orthorhombic Ga2ZrLuLa (F222) / hybrid DFT (HSE06) / volume 25.2 Å3/atom
rhombohedral GaBP2 (R3m), +1% (0001) biaxial strain / DFT (r2SCAN) / calculated energy band gap 0.84 eV
tetragonal AlScN2 (P4mm) / PET-OMat-S (machine-learned potential) / volume 10.2 Å3/atom
Hf6MoWCo4 (I4/mmm) / vdW-DF-C09 / near-Fermi-level density of states (DOS, window half-width ≈ 0.4 eV) 0.862 states/eV per atom
trigonal KGeP (P3m1) / DFT (PBEsol) / harmonic mean of the directional hole effective masses 0.325 m₀ / arithmetic mean of the Voigt and Reuss shear moduli 23.46 GPa / Young's modulus (Voigt–Reuss–Hill average) 58.48 GPa / elastic tensor component C11 88.09 GPa / elastic tensor component C12 20.91 GPa
monoclinic Pt3SnS8 (C2/m), in the SnPt3Se8 lattice / rVV10 / lowest q = 0 optical phonon frequency ν_opt (minus sign if imaginary) 20.11 cm^-1
Ti2TaAl (Fm-3m) / MACE-MPA-0 (machine-learned potential) / longitudinal acoustic velocity (polycrystalline average) 5.653 km s⁻¹ / isotropic aggregate VS 2.977 km s⁻¹ / Debye temperature (elastic) 392.4 K
half-Heusler HfRhAs (F-43m) / WC / calculated energy band gap 0.32 eV
cubic PtCo4Hf (F-43m) / DFT-LDA / calculated energy band gap 0.00 eV
Tl2SeI4 (I4/mmm) / optB88-vdW (remark: without LO-TO splitting) / highest optical phonon frequency at Γ 137 cm^-1
orthorhombic IrTaZrSi2 (F222) / hybrid DFT (HSE06) (remark: doubtful: it relaxed to a cell whose proportions differ from the given one's by over 8%) / calculated energy band gap 0.00 eV
orthorhombic Eu4SSe2Te (Cmmm) / SevenNet-0 (machine-learned potential) / arithmetic mean of the Voigt and Reuss shear moduli 23.80 GPa / Young's modulus (Voigt–Reuss–Hill average) 59.38 GPa / polycrystalline Poisson's ratio ν (Hill average) 0.247 / longitudinal acoustic velocity (polycrystalline average) 3.311 km s⁻¹ / isotropic aggregate VS 1.919 km s⁻¹ / Debye temperature (elastic) 204.7 K